PET-MAD-S 1.6 (machine-learned potential) gives tetragonal ordered W0.5Mo0.5O3 [P4/mmm, no. 123] (remark: without LO-TO splitting) a highest optical phonon frequency at Γ of 891 cm-1.
MACE-MPA-0 (machine-learned potential) gives tetragonal GeAs2S2Te2 [I-4m2, no. 119] a heat of formation of 0.09 eV per atom.
HSE06 predicts that rhombohedral ScCdInO4 [R3m, no. 160] (at a pressure of 10 GPa) has a calculated E_g (direct) of 2.933 eV.
vdW-DF2 predicts that cubic nickel dioxide [Fd-3m, no. 227] has a volume per atom of 11.2 Å3/atom.